[r2SCAN+rVV10] LiBF4 in Cc, no. 9: calculated min. direct gap = 9.22 eV
[r2SCAN] OsBaNa2H6 in F-43m, no. 216 (remark: without LO-TO splitting): highest optical phonon frequency at Γ = 1957 cm^-1